Computed values

PBEsol on HSE06 geometries run on bilayer of a-Al2O3 on top of a-InGaZn4O7, O vacancy with added S (charge 0; 0.1 Å into the amorphous Al2O3 from the interface; nearest its centre are S at 0.0 Å, Zn at 2.2 Å and Zn at 2.3 Å) in a stack (remark: atoms' shifts narrowly missed their lab check; one small model of the interface; includes a wider rearrangement of the stack) finished: defect-induced initial-state ΔE_B(Zn 2p) for one atom at a distance of 2.2 Å from the defect center = 0.21 eV, defect-induced initial-state ΔE_B(Zn 2p) for one atom at a distance of 2.3 Å from the defect center = 0.32 eV, defect-induced initial-state ΔE_B(Al 2p) for one atom at a distance of 2.3 Å from the defect center = -0.14 eV, defect-induced initial-state ΔE_B(Ga 2p) for one atom at a distance of 2.3 Å from the defect center = -0.08 eV, defect-induced initial-state ΔE_B(O 1s) for one atom at a distance of 2.8 Å from the defect center = -0.57 eV, initial-state ΔBE(O 1s) due to the defect (single atom, lower ΔBE of 2 site types 3.0 Å from defect center) = -0.51 eV
PBEsol on HSE06 geometries run on bilayer of a-SiO2 on top of a-InGaZnO4, O vacancy with added N (charge +5; 2.1 Å into the amorphous InGaZnO4 from the interface; nearest its centre are N at 0.0 Å, O at 1.2 Å and O at 1.3 Å) in a stack (remark: atoms' shifts narrowly missed their lab check; one small model of the interface; includes a wider rearrangement of the stack; an unsure alignment; atoms move off their sites; the passivant doesn't stay bonded at the defect) finished: defect-induced initial-state ΔE_B(Zn 2p) for one atom at a distance of 3.6 Å from the defect center = 0.86 eV, initial-state ΔBE(O 1s) due to the defect (single atom, lower ΔBE of 2 site types 3.7 Å from defect center) = 0.98 eV, change in O 1s binding energy on introducing the defect (initial-state model, single atom, higher in value of 2 kinds of site 3.7 Å from the defect centre) = 2.45 eV, defect-induced initial-state ΔE_B(Ga 2p) for one atom at a distance of 3.8 Å from the defect center = 0.48 eV